Simulation summary

We ran DFT (r2SCAN) on chalcopyrite BeSnAs2 [I-42d] and found that its formation energy is -0.3 eV/atom.